amorphous InGaZnO4, O atom (of a hydroxyl; neighbours Zn at 2.08 Å (which has 4 O), Ga at 2.13 Å (5 O), In at 2.18 Å (5 O); H at 0.974 Å; 0.97 Å from the defect) at interstitial H (charge +1; as a hydroxyl; nearest metals Zn at 2.5 Å, Ga at 2.5 Å, In at 2.6 Å, In at 3.4 Å and In at 3.4 Å) / HSE06 on r2SCAN geometries (remark: such values missed their lab check; a learned potential made the glass) / C_Q (e²qQ/h) of ¹⁷O: -5.79 MHz / asymmetry parameter η of the electric field gradient tensor: 0.53